r2SCAN gives Ti2Sn (I4/mmm) (+2.4% shear strain between [001] and [100]) a D(E) averaged from about 0.2 eV below to about 0.2 eV above E_F of 1.079 states/eV per atom, a mean carrier speed at the Fermi energy of 1.884 10⁵ m/s, a strain energy E_s of 3.130 meV/atom and a σ_shear of 2.293 GPa.
SevenNet-l3i5 (machine-learned potential) predicts that Ta3Nb2CN4 (P3m1) has a cell volume per atom of 11.1 Å³ per atom.
CAM-B3LYP predicts that ScHfTaO6 (scandium hafnium tantalum oxide) (P42nm) (+4.5% [100] uniaxial strain) has a calculated lowest direct bandgap of 8.323 eV.
vdW-DF-cx gives LaScSb (lanthanum scandium antimonide) (I4/mmm) a D(E) averaged from about 0.2 eV below to about 0.2 eV above E_F of 1.456 states/eV per atom.